formula; case; theory; remark; result
Sb-substituted ZnTe (F-43m, 1.56% Sb occupancy on the Te site, 2.8×10²⁰ cm⁻³); neutral dopants in a periodic supercell, lattice constants fixed at the undoped r2SCAN+rVV10 values, without SOC; DFT (r2SCAN); not checked against measurements; "band-unfolding weight on the Fermi surface 70 %; proportion of the band's wavefunction weight on Sb sites at E = EF 13 %; projected weight of the undoped band on the atom to be replaced, at the Fermi surface 1.3 %"
InGaZnO4 (space group R3m) doped with 3.1×10²¹ cm⁻³ Br on 6.25% of the O sites; Ga and Zn in separate layers, periodic neutral dopants, site beside 1 Ga and 3 Zn, undoped r2SCAN lattice, site symmetry 3m, no SOC; TASK on r2SCAN geometries; "not checked against measurements; the structure may be peculiar to so small a cell"; "band-unfolding weight on the Fermi surface 56 %; proportion of the band's wavefunction weight on Br sites at E = EF 0.7 %; projected weight of the undoped band on the atom to be replaced, at the Fermi surface 2.4 %"
1.56 at.% Mg-substituted Ge (Fd-3m, impurity density 6.8×10²⁰ cm⁻³); periodically doped with neutral impurities, r2SCAN cell parameters from before doping, excluding SOC, CB edge read at the L point; TASK on r2SCAN geometries; "not checked against measurements; the band is ill-defined at some k-points"; "band-unfolding weight on the Fermi surface 61 %; proportion of the band's wavefunction weight on Mg sites at E = EF 2.2 %; projected weight of the undoped band on the atom to be replaced, at the Fermi surface 1.6 %"
GaN (P63mc) with Hf on 6.25% of the Ga sites (2.7×10²¹ cm⁻³); periodic array of neutral dopants, at the undoped r2SCAN lattice, no spin-orbit coupling; HSE06 on r2SCAN geometries; not checked against measurements; "band-unfolding weight on the Fermi surface 64 %; proportion of the band's wavefunction weight on Hf sites at E = EF 14 %; projected weight of the undoped band on the atom to be replaced, at the Fermi surface 2.1 %"
heavily copper-doped ZnSe (F-43m, 1.4×10²¹ dopant atoms/cm³ on 6.25% of the zinc sites); neutral dopants in a periodic supercell, undoped r2SCAN lattice parameters, without SOC; HSE06 on r2SCAN geometries; not checked against measurements; "band-unfolding weight on the Fermi surface 68 %; proportion of the band's wavefunction weight on Cu sites at E = EF 19 %; projected weight of the undoped band on the atom to be replaced, at the Fermi surface 1.2 %"
Ge-substituted GaP (F-43m, 3.12% Ge occupancy on the P site, 7.7×10²⁰ cm⁻³); neutral dopants in a periodic supercell, undoped r2SCAN lattice parameters, without SOC; LAK on r2SCAN geometries; not checked against measurements; "band-unfolding weight on the Fermi surface 68 %; proportion of the band's wavefunction weight on Ge sites at E = EF 13 %; projected weight of the undoped band on the atom to be replaced, at the Fermi surface 2.3 %"